Computed values

La3Mg3HfNbO12 [Ia-3]; r²SCAN; magnetic moment 0.00 μB per atom
Hg2Mo2O7 [P-1]; r2SCAN+rVV10; density 7.31 g/cm³; energy above competing phases -10 meV/atom; cohesive energy 4.70 eV/atom